Simulation summary

crystal, symmetry, theory, surface energy σ [J/m^2]
Ag2CrGe8Te11(100), P1, r2SCAN, 0.26
BeZnGa2As2Te2(102), P2, r2SCAN, 0.54